Calculations on an O atom (bonded to 1 Hf at 1.97 Å and 2 Mo at 2.00 to 2.08 Å; 4.1 Å from the defect's centre; 1.2 Å outside the electrode's outer plane) at Al on Hf's site (3.3 Å into the monoclinic HfO2(010) from the electrode's outer plane) in a stack of monoclinic-phase HfO$_{2}$(010) capacitor with Mo(110) electrodes and 5.6 excess O atoms per nm² with LAK ΔSCF on r2SCAN geometries (remark: atoms' shifts narrowly missed their lab check; one small model of the interface; atoms move off their sites; the oxide's binding energies are probably too high) yield an O 1s XPS peak position in binding energy (E$_{F}$ = 0, calibrated to one measured peak) of 530.74 eV.
With r2SCAN+rVV10//rev-vdW-DF2, we obtain for SiCl4 adsorbed on Si-terminated tetragonal MoSi2(112) precovered with 6.5 Br per nm² (1.24 nm² cell) (remark: the same calculation in rev-vdW-DF2 missed its lab check on clean surfaces; the surface itself rearranges; the layer has a lower arrangement that the search missed) an adsorption energy E$_{ads}$ (negative = bound) of -0.40 eV and a weakening of adsorption relative to the clean surface (positive if weaker) of 0.03 eV.
Calculations on the Mn impurity in a Σ3 [1$\bar{1}$0](112) symmetric tilt boundary of FCC Cu (sitting substitutionally on Cu positions, solute excess counted as 3.19 solute atoms per nm²) with DFT (PBEsol) yield a Mn dopant magnetic moment of 3.59 μ_B.
With r2SCAN on HSE06 geometries, we obtain for C on O's site next to S on O's site in monoclinic HfO2 in P21/c (charge +1, spin 1/2, on the O site with 3 Hf at a mean 2.08 Å and the O site with 3 Hf at a mean 2.08 Å, about C1 symmetry, nucleus: Hf with 6 O at 2.04 to 2.23 Å and 1 C at 2.37 Å, 2.37 Å from the atom with the most spin) a spin-up minus spin-down electron count in the atom's Voronoi cell of 0.041 electrons.
Calculations on the band of the Ga-O stretch of OH bonded to Ga (the higher in wavenumber of 2 such; one mode per cell) at the reacting site before the step O-H* + Si(OEt)4 → O-Si(OEt)3* + EtOH on a-InGaZnO$_{4}$ (6.9 OH/nm²) (A$_{cell}$ = 1.2 nm²) with DFT (PBEsol) (remark: one small patch, and a learned potential made the glass) yield a mean length of the bonds involved in the stretch of 1.786 Å.
Calculations on an As dangling bond backed by one each of As, Ga and In, with an S atom added, near the interface of Al$_{2}$O$_{3}$ on As-terminated In$_{0.5}$Ga$_{0.5}$As(001) (at a depth of 0.9 Å in In$_{0.5}$Ga$_{0.5}$As, measured from interface 1 between its upper As-terminated (001) face and Al$_{2}$O$_{3}$) with HSE06 hybrid DFT (remark: one site in one model; the passivant also bonds to other atoms; this method missed its lab check) yield an isotropic hyperfine coupling constant A$_{iso}$ of the 75As nucleus with the most spin density, charge state 0 of -54.7 MHz.
Calculations on the dissociation step *NH$_{2}$NH → *NH$_{2}$ + *NH on the (100) facet of Rh with rev-vdW-DF2 (remark: not checked against measurements) yield a ΔE$_{rxn}$ (species adsorbed separately) of -1.63 eV.
Calculations on one N2 molecule in amorphous Sc2O3 (at one cell's bottleneck, in a ring of 5 Sc and 5 O atoms, centred 1.62 Å from the nearest atom of the undisturbed glass, closest contact N to O 2.15 Å) with transition-state theory on r2SCAN+rVV10 (remark: not checked against measurements; a learned potential made the glass; bonds of the glass change; for the intact gas, which may also react with the glass; the gas is partly an ion, which semilocal DFT favours; a lower path may be missing; uncertain by an order of magnitude or more; a real film may be far more permeable) yield a log10 of that cell's dilute-gas permeability in mol/(m s Pa) at 25 °C of -86.5, a log10 of that cell's dilute-gas permeability in mol/(m s Pa) at 200 °C of -60.4 and a log10 of that cell's dilute-gas permeability in mol/(m s Pa) at 400 °C of -47.1.
With HSE06 hybrid DFT, we obtain for substitutional copper on the yttrium site in cubic Y$_{2}$O$_{3}$ in Ia$\bar{3}$ (charge +2, spin 1, on the Y site with 6 O at a mean 2.28 Å, about C1 symmetry, nucleus: Cu with 4 O at 1.85 to 1.90 Å, part of the defect, 3.05 Å from the atom with the most spin) (remark: transition-metal guests' couplings missed their lab check; a lower, rearranged state exists) a ⁶³Cu A-tensor eigenvalue with the smallest absolute value of 1.09 MHz, a ⁶³Cu hyperfine A-tensor eigenvalue with the second-largest absolute value of -6.03 MHz, a principal copper-63 hyperfine component of greatest magnitude of -12.8 MHz and a core-polarization contribution to the isotropic hyperfine coupling constant of ⁶³Cu of -0.13 MHz.
With RPBE, we obtain for interfacial diffusion of N at the Cu(111)/α-quartz SiO$_{2}$(0001) coincidence interface with O termination (near-coincidence 4:1 cell, rotated through 0°, SiO$_{2}$ layer under 2.8% and 2.8% in-plane strain) (remark: the same calculation in r2SCAN missed its lab check; an idealized interface; some host atoms leave their sites in the lowest form) an E(N_i) − E(most stable N state there) of 0.01 eV.
With r2SCAN+rVV10, we obtain for the band of the skeletal bend at Si bonded to C, N and two O (mixed with the skeletal bend at C bonded to two C and Si; skeletal bend at CH bonded to two C; the 2nd highest in wavenumber of 3 such; one mode per cell) at the reacting site after the step N-H* + SiPh(OMe)3 → N-SiPh(OMe)2* + MeOH on β-Si3N4(0001) with 6.0 NH2 and 6.0 NH per nm² (1.5 nm² cell) (remark: such values missed their lab check in r2SCAN+rVV10; the product may have lower forms; less sure, as it couples to atoms that were held) a vibrational frequency in the harmonic approximation of 496 cm⁻¹.
With DFT (PBEsol), we obtain for Al,W-codoped polar orthorhombic Hf$_{0.5}$Zr$_{0.5}$O$_{2}$ (Pca2₁) with 12.5% Al and 6.25% W on the cation sites (no applied stress, Hf$_{13}$Zr$_{13}$Al$_{4}$W$_{2}$O$_{64}$ quasirandom supercell (one configuration), homogeneous reversal via polar-spacer layer interchange) (remark: not checked against measurements; another path to the same state is lower) a polarization reversal barrier of 18.1 meV per formula unit.
With r2SCAN+rVV10//rev-vdW-DF2, we obtain for CH$_{2}$N(ads) → HCN(ads) + H(ads) over Si-precovered (14.4 per nm²) Ru/Si-terminated RuSi(110) of the CsCl type (lateral cell area: 0.97 nm²) (remark: the same calculation in rev-vdW-DF2 missed its lab check on clean surfaces' barriers; the surface itself rearranges) a reverse activation energy relative to the separately adsorbed products of 1.19 eV.
With r2SCAN with semicore states, we obtain for a Zn atom (bonded to 4 O at 1.93 to 2.00 Å) in amorphous Ga-Zn oxide (Ga:Zn = 1:2) (defect-free, quenched sample 5) (remark: such values missed their lab check; a learned potential made the glass) a C_Q (e²qQ/h) of ⁶⁷Zn of -11.6 MHz.
Calculations on the reactant complex of the gas-phase ligand exchange Ti(CH3)2Cp2 + Zn(C2H5)2 → Ti(C2H5)(CH3)Cp2 + Zn(C2H5)(CH3) (multiplicity = 1) with ωB97X-D3(BJ) yield a Ti–C distance (bond broken in the reaction) of 2.15 Å, a Ti-C Mayer bond order (bond broken by the reaction) of 1.07, a Zn–C distance (bond broken in the reaction) of 1.97 Å, a Zn-C Mayer bond order (bond broken by the reaction) of 0.95, a Ti-C bond distance (bond that forms during the reaction) of 4.80 Å and a Mayer bond order of the Ti–C bond formed in the reaction of 0.00.
With PBE0-D3(BJ) on r2SCAN+rVV10 geometries, we obtain for the reaction Na-O + H2 → Na-H + H-O of one molecule with one Na-O bond in amorphous-phase Na$_{2}$Si$_{2}$O$_{5}$ (attack at Na in 5-fold O coordination, breaking a typical 2.24 Å bond to O, which has 1 Si and 3 Na nearest neighbors and bond angles of 86°, 116° and 120° with that bond) (remark: not checked against measurements; a learned potential made the glass; other bonds change too; the search is unsure in glasses with a metal; includes a lasting rearrangement of the glass) an energy of the pre-reaction complex relative to the gas-phase molecule and the bare glass of 0.79 eV.